Calculated properties

We ran Boltzmann equation in PET-MAD, on a structure that the potential relaxed and DFT didn't on Al2SrGeO6 [No. 12] (temperature: 300) and found that its isotropic average of the lattice thermal conductivity κl at 300 K from MLP-based BTE calculations is 11.45 W/(m·K), its κL along the highest-κL direction (BTE, MLIP, 300 K) is 13.17 W/(m·K), its MLIP-BTE phonon thermal conductivity at 300 K, minimised over all directions is 8.09 W/(m·K), its max-to-min anisotropy ratio of the phonon thermal conductivity at 300 K from BTE calculations with a machine-learned force field is 1.63, its isotopically pure mean κL at 300 K (MLIP, BTE) is 11.61 W/(m·K) and its MLIP-BTE average phonon linewidth normalized by frequency at 300 K is 1.2 %.